Crystal, Symmetry, Case, Theory, Remark, Result
single Cl adatom on bare rutile TiO2(110), -, -, PBEsol, not checked against measurements; depends on the slab's thickness, adsorption energy from the free atom (negative if bound) -1.088 eV
3-atom Fe nanocluster on adsorbate-free beta-Si₃N₄(0001), -, "best structure from the search, no reaction with the substrate", r2SCAN+rVV10, "this method missed its lab check; the surface is metastable, as it has a lower form", binding energy per atom against isolated adatoms (positive if bound) -0.14 eV; energy to detach one atom as an isolated adatom 0.14 eV; energy per atom relative to the bulk metal 0.20 eV; binding energy per atom against free atoms (positive if bound) 4.69 eV
TS for the homogeneous vapor-phase exchange of ligands that converts MoO₂Br₂ and TiCl₄ into MoO₂BrCl and TiBrCl₃, -, step 1 of the 2-step path with 2S+1 = 1, ωB97X-D3(BJ), -, Mo-Br distance (bond that the reaction breaks) 2.47 Å; Mo-Br Mayer bond order (bond that the reaction breaks) 0.83; Ti-Cl distance (bond that the reaction breaks) 2.24 Å; Ti-Cl Mayer bond order (bond that the reaction breaks) 0.92; Mo-Cl distance (bond that the reaction forms) 2.88 Å; Mo-Cl Mayer bond order (bond that the reaction forms) 0.30
"uncovered, distorted (100) face of TaN in its cubic phase", -, "Si atom (bonded to 2 H and N, and to N of the surface) of intact adsorbed trisilylamine, at a coverage of 0.65/nm²", r2SCAN on r2SCAN+rVV10 geometries, "the thin slab distorts; the surface is metastable, as it has a lower form; at best metastable, as a reacted form is lower; a bond of the surface opens", "Bader charge of Si (ground state) 2.77 e; Bader charge of Si (with the core hole, counting its charge) 2.00 e; adsorbate's gain of Bader electrons with the core hole (which overstates the charge transfer) 1.00"
Ti substituting for Al at the coincidence interface of Al-terminated θ-CuAl2(001) with two sheets of graphene, -, "most stable site, one solute atom per 1.08 nm², matched at 3:20 surface cells, rotated by 15°, graphene strained by 3.5% and -0.4%", r2SCAN+rVV10, "an idealized interface, with no sites tried inside the graphene", shortest Ti-Cu distance from the solute 2.61 Å; shortest Ti-Al distance from the solute 2.75 Å; Hirshfeld magnetic moment of the Ti solute 0.00 μB; Voronoi volume of the Ti solute 15.4 Å³
α-cristobalite SiO2(101) with 4.9 single silanols per nm², -, "C atom (in C12H14Y; bonded to 3 H and C; one of 2 alike) of the adsorbed product of the step O-H* + Y(MeCp)3 → O-Y(MeCp)2* + MeCpH, coverage 0.61 per nm²", r2SCAN ΔSCF on r2SCAN+rVV10 geometries, "its lab check passed, but had no case like this; the product may have lower forms", "core-level C 1s binding energy (from the vacuum level of the adsorbate-free surface, calibrated to one measured line) 290.02 eV"
amorphous ternary oxide containing indium and zinc in a mole ratio of 1 to 3, -, "O atom (bonded to 1 In and 3 Zn; 3.80 Å from the defect) at an O vacancy (charge 0; the missing O was bonded to 2 In and 1 Zn; nearest metals In at 2.0 Å, In at 2.1 Å, Zn at 2.6 Å, Zn at 2.8 Å and Zn at 3.4 Å)", HSE06 on r2SCAN geometries, such values missed their lab check; a learned potential made the glass; it may ionize in a larger cell, quadrupole coupling C_Q of ¹⁷O 2.98 MHz
amorphous ternary oxide containing indium and gallium in a mole ratio of 3 to 1, -, "O atom (bonded to 1 In and 2 Ga; 3.08 Å from the defect) at interstitial H (charge -1; as H on metal; nearest metals In at 1.9 Å, In at 2.0 Å, Ga at 2.7 Å, In at 3.2 Å and In at 3.2 Å)", LAK on r2SCAN geometries, "such values missed their lab check; a learned potential made the glass; usually not the lowest form at this charge; includes a lasting rearrangement of the glass; the sign means little, as η is near 1", quadrupole coupling C_Q of ¹⁷O -4.32 MHz
amorphous Al₂O₃/amorphous In₃GaZn₂O₈ heterostructure, -, Al atom (bonded to 3 O at 1.71 to 1.77 Å and 1 N at 1.91 Å; bonded to the added N; 0.4 Å into the amorphous Al2O3 from the interface) at an O vacancy with added N (charge +3; spin moment 2 μB; 1.1 Å into the amorphous In3GaZn2O8 from the interface) in a stack, HSE06, one small model of the interface; includes a wider rearrangement of the stack; atoms move off their sites, intrinsic-atomic-orbital (IAO) charge of Al (ground state) 1.30 e
"Ge(100)-(2×1), with one H on each dimer atom", -, "gain peak (mostly the C-H stretch of CH3 bonded to N; the lower in wavenumber of 2 such) in the infrared difference spectrum (after less before, reacting groups only, field normal to the surface, 20 cm-1 line width) of the step Ge-H* + Hf(NEtMe)4 → Ge-NEtMe* + HfH(NEtMe)3, 1.3 nm² cell", r2SCAN+rVV10, the product may have lower forms, harmonic wavenumber 2930 cm-1
dissociation of adsorbed H₂ into 2 adsorbed H atoms on Mo(110) at a F precoverage of 10.7 nm⁻², -, periodic surface cell of 1.12 square nanometres, r2SCAN+rVV10//rev-vdW-DF2, the same calculation in rev-vdW-DF2 missed its lab check on clean surfaces' barriers; the layer has a lower arrangement that the search missed; any barrier to entering the layer is left out, energy of the transition state relative to the gas-phase reactant -0.17 eV
"MFM capacitor at V = 0 (film: Pca21 Hf₀.₅Zr₀.₅O₂ (001), both electrodes: TiN (111) with Ti termination)", -, "8 cation planes thick, ordered alloy, rock-salt TiN strained to fit the film, abrupt single-domain model, polarization counted from cubic fluorite, with 1/2 O added and 1/2 H added for each outermost cation at its top interface, polarized away from the top interface", LDA on r2SCAN+rVV10 geometries, the same calculation in HSE06 missed its lab check; the film became distorted at an interface, electron barrier (interface that the polarization points away from) 0.65 eV; electron barrier (interface that the polarization points toward) 0.27 eV; hole barrier (interface that the polarization points away from) 3.31 eV; hole barrier (interface that the polarization points toward) 3.69 eV
ordered Ga₀.₈₇₅Al₀.₁₂₅As, F4̄3m, "Mo_Ga center, ordered compound, not a random alloy, Wyckoff site 4a, 4 × As at d_avg = 2.46 Å", HSE06, "spin-orbit coupling matters here, and is left out; less sure for a partly filled d or f shell", transition level above valence band (+1/0) 0.95 eV; transition level below conduction band (+1/0) 0.53 eV; transition level above valence band (0/-1) 1.19 eV; transition level below conduction band (0/-1) 0.29 eV
"hydroxylated monoclinic HfO₂(1̄11), with 2.3 terminal OH, 2.3 bridging OH and 2.3 H₂O per nm²", -, "reaction O-H* + AlCl3 → O-AlCl2* + HCl (first ligand exchange), computational cell spanning 1.31 nm^2", r2SCAN+rVV10, other bonds change too, zero-point correction to the activation barrier (from the adsorbed state) -0.15 eV; zero-point correction to the transition-state energy (relative to the separated reactants) -0.09 eV; zero-point correction to the reaction energy (from the separated reactants to the separated products) -0.10 eV
amorphous oxide with a metal composition of In:Ga:Zn = 1:3:6, -, "Ga atom (neighbours O at 1.83, 1.84 and 1.90 Å; H at 1.61 Å; nearest metal Zn at 2.99 Å; 1.61 Å from the defect) at an O vacancy holding one H (charge +1; as H on metal; the missing O was bonded to 2 Ga and 2 Zn; nearest metals Zn at 1.8 Å, Ga at 1.9 Å, Ga at 2.4 Å, Zn at 2.4 Å and Ga at 3.5 Å)", r2SCAN, such values missed their lab check; a learned potential made the glass, quadrupole coupling C_Q of ⁷¹Ga 14.7 MHz; field-gradient asymmetry η 0.00
amorphous ternary oxide containing indium and gallium in a mole ratio of 1 to 5, -, "O atom (neighbours Ga at 1.86 Å (which has 4 O), Ga at 1.90 Å (4 O), Ga at 1.92 Å (4 O); 3.82 Å from the defect) at an O vacancy (charge +2; the missing O was bonded to 1 In and 2 Ga; nearest metals In at 1.9 Å, Ga at 2.0 Å, Ga at 2.6 Å, Ga at 2.7 Å and In at 3.3 Å)", HSE06 ΔSCF on r2SCAN geometries, "not checked against measurements; a learned potential made the glass; includes a lasting rearrangement of the glass; without the cell's charged background, about 0.2 eV higher per unit of positive charge", core-level O 1s binding-energy shift (relative to its element's mean in the defect-free film) 0.94 eV
CoCl₂(101̄4) with one added CoCl₂ unit, -, "reaction Co* + 2 Cl* + H(Me2amd)(g) → CoCl(Me2amd)(g) + HCl(g) (Me2amd = N,N'-dimethylacetamidinate) at the added Co atom (originally bonded to 4 Cl), in-plane supercell area: 1.49 nm2", r2SCAN+rVV10, this method missed its lab check on which materials etch, overall reaction energy per atom removed 1.50 eV
adsorbate-free W (110) facet, -, "N atom (in C4H12N2Ti; bonded to 2 C and Ti) of the adsorbed product of the step Ti(NMe2)3* → Ti(NMe2)2* + NMe2* (earlier: Ti(NMe2)4 dissociates at its bond to NMe2), at a coverage of 0.88/nm²", RPBE ΔSCF on r2SCAN+rVV10 geometries, not checked against measurements; the product may have lower forms; the hole is probably overscreened in this small cell, "core-level N 1s binding-energy shift (relative to N bonded to 2 C and Ti in gaseous Ti(NMe2)4, after adding the adsorbate-free surface's work function) -0.32 eV"
"Nb(110) surface, no adsorbates or surface termination groups", -, "reaction H2O → OH* + H* (dissociative adsorption), 1.23 nm² simulation cell", rev-vdW-DF2//r2SCAN+rVV10, r2SCAN+rVV10 missed its lab check on barriers, activation barrier (from the adsorbed state) 0.18 eV; transition-state energy (relative to the separated reactants) -0.50 eV; reverse barrier 2.40 eV
monocation [TiCl(OH)(H₂O)₄]⁺ in water solution, -, "octahedrally coordinated, doublet spin state", B3LYP-D4/C-PCM with no outer waters, -, bond length from Ti to Cl 2.406 Å; bond length from Ti to hydroxide 1.833 Å; shortest bond length from Ti to water 2.133 Å; longest bond length from Ti to water 2.243 Å
silicon diffusion along the CSL heterointerface of Ru(0001) and N-terminated TiN(111), -, "16:13 surface unit cells, twist angle 13.9°, in-plane strain in TiN of 0.3% and 0.3%", r2SCAN, this method missed its lab check; an idealized interface, "activation energy including any defect formation (along [2-1-10]) 2.98 eV; activation energy including any defect formation (along [01-10]) 2.98 eV; activation energy in the easiest direction minus the bulk's -1.34 eV; activation energy in the easiest direction minus the bulk's, plus the segregation energy -1.89 eV"
IrAl, Pm3̄m, "vacancy-assisted titanium migration, substitutional on the Ir site, paired with V_Ir", PBEsol on r2SCAN geometries, not checked against measurements, solute-vacancy binding energy (positive if they attract) 0.02 eV
amorphous ternary oxide containing indium and zinc in a mole ratio of 2 to 1, -, "Zn atom (bonded to 4 O; 3.71 Å from the defect) at interstitial H (charge -1; as H on metal; nearest metals In at 1.8 Å, In at 2.0 Å, Zn at 2.9 Å, Zn at 3.1 Å and In at 3.4 Å)", LAK on r2SCAN geometries, such values missed their lab check; a learned potential made the glass; usually not the lowest form at this charge, quadrupole coupling C_Q of ⁶⁷Zn 9.8 MHz
Cu on Si's site near the interface of pseudomorphic Si0.75Ge0.25 on Si(001), -, "distance from interface 1 into Si₀.₇₅Ge₀.₂₅ = 2.0 Å, 4 bonds to Si", HSE06, one site in one model; one charge is only metastable, vertical level above valence band of Si0.75Ge0.25 (charge -3 to -2) 0.95 eV; relaxation energy after the vertical transition (charge -3 to -2) 0.13 eV; mass-weighted displacement ΔQ between the charge states (-2/-3) 1.7 amu^½ Å
"hydrogen interstitial defect in a-In-W-O, In/W = 5/1", -, "165-atom cell, configuration 3", HSE06 + transition-state theory with r2SCAN prefactors, "a learned potential made the glass; the activation energy is too high, to judge by measurements on In-Ga-Zn oxides", "log10 of the defect's diffusivity in cm²/s (charge +1, at 100 °C) -16.8; log10 of the defect's diffusivity in cm²/s (charge +1, at 200 °C) -13.5; log10 of the defect's diffusivity in cm²/s (charge +1, at 300 °C) -11.5; log10 of the defect's diffusivity in cm²/s (charge +1, at 400 °C) -10.1"
elementary step CH₂C* → CHC* + H* on the Al termination of Al₃Ti(110) at 10.7 nm⁻² C precoverage, -, periodic surface cell of 1.4 square nanometres, r2SCAN+rVV10//rev-vdW-DF2, the same calculation in rev-vdW-DF2 missed its lab check on clean surfaces' barriers; the layer has a lower arrangement that the search missed; the surface itself rearranges; counts from the reactant's rearranged layer; may include a further rebuilding of the surface, "energy of the transition state less that on the clean surface, both relative to the gas -1.49 eV"
gas-phase ion-pair formation e⁻ + Ni(NMe2) → Ni⁻ + NMe2⁺ (rearranged) + e⁻, -, -, r2SCAN-D4//ωB97X-D3(BJ), not checked against measurements; the double hybrid and the other functionals disagree, thermochemical threshold energy at 0 K 7.36 eV
atomic C coadsorbed with a pre-existing O adlayer (5.9 atoms nm⁻²) on Si-terminated TaSi₂(101̄2), -, periodic surface cell of 1.53 square nanometres, optB88-vdW//rev-vdW-DF2, the same calculation in rev-vdW-DF2 missed its lab check on clean surfaces; the surface itself rearranges, formation energy (against CH4(g) and H2(g)) 1.44 eV; change in adsorption energy from the clean surface (positive if weaker) -0.36 eV
"oxygen-deficient ferroelectric o-phase Hf₀.₅Zr₀.₅O₂ (Pca2_1), uncompensated, O-site vacancy fraction 1.56%", -, "Hf₁₆Zr₁₆O₆₃ SQS (one configuration), (111) film strained biaxially by -2%, collective polarization reversal, o-t-o path", HSE06 on r2SCAN+rVV10 geometries, not checked against measurements, switching barrier 45.3 meV per formula unit
SiH₄* + F* → SiH₃* + HF* on Si-terminated Mo₃Si(110) with a F precoverage of 17.7 per nm², -, periodic surface cell of 1.35 square nanometres, rev-vdW-DF2, "this method missed its lab check on clean surfaces' barriers; the surface itself rearranges; the layer rearranges into a higher form than its reference, and a lower one may exist; only an estimate, as no saddle converged", reverse activation barrier from the separately adsorbed products 1.23 eV
alpha-aluminum oxide, -, "(C_O + Cuᵢ) complex, charge +1, spin 1, about C1 symmetry, nucleus: C with 1 Cu at 1.89 Å and 4 Al at 1.97 to 2.11 Å, part of the defect and with the most spin", r2SCAN on HSE06 geometries, -, net spin on the atom (in its Voronoi cell) 0.929 electrons
bare Ta(110), -, "surface Ta atom (bonded to 10 Ta, and to F of the adsorbate; 0.1 Å above the adsorbate-free surface's top heavy atom; one of 5 alike) beside reacted SF6 (split into FS (on Ta) and 5 × F (on Ta)), coverage 0.81 per nm²", PBEsol ΔSCF on r2SCAN+rVV10 geometries, "its lab check passed, but had no case like this; other products may be lower", "core-level Ta 4f7/2 binding energy (from the Fermi level, calibrated to one measured line) 22.22 eV; core-level Ta 4f7/2 binding-energy shift (relative to the substrate's own line) 0.65 eV"